Simulation summary

Crystal	Symmetry	Functional	Result
cubic Ba2AlTaO6 (barium aluminum tantalate)	Fm-3m	DFT-r2SCAN	vibrational free energy at 50 K 62 meV/atom; vibrational free energy at 100 K 60 meV/atom; vibrational free energy at 200 K 51 meV/atom; vibrational free energy at 298 K 34 meV/atom; vibrational free energy at 600 K -55 meV/atom; vibrational free energy at 1000 K -229 meV/atom
monoclinic iron chromium vanadium oxide (FeCrV4O12)	C2	r2SCAN+U	highest lattice vibrational frequency 955 1/cm; maximum longitudinal phonon frequency at the Gamma point 940 1/cm; phonon band center 404 1/cm; equivalent Debye temperature for the first phonon frequency moment 775 K; largest gap in the phonon spectrum 90 1/cm; zero-point energy correction 75.2 meV/atom